With HSE06, we obtain for the Au2Ti2C (10-11) surface in R-3m, No. 166 (5.2 Å film) (remark: doubtful: it includes the strain energy of another functional's geometry) a surface energy of 1.63 J/m2.

With r2SCAN, we obtain for the Sn2AuSb (11-20) surface in R-3m, No. 166 (8.4 Å film) a work function of 4.46 eV.